Calculated properties

(110)-oriented Al₄Ru₅Cr surface in P4/mmm, t_film = 8.4 Å by r2SCAN+rVV10 → workfunction 4.9 eV